DFT (r2SCAN) gives SbGaS2Te (Imm2) a lattice parameter a of 7.264 angstrom, a lattice parameter b of 8.893 angstrom, a c-axis length of 9.603 angstrom, a mass density of 4.103 g cm⁻³, a mean nearest-neighbour distance of 2.441 angstrom and a shortest bond length from Sb to its first coordination sphere of 2.551 angstrom.